DFT results

Task: estimate the r²SCAN result for Ni3Zn3Ge2 (Pmm2).
Answer: density of states N(E) averaged over approximately E_F ± 0.2 eV 0.373 states/eV per atom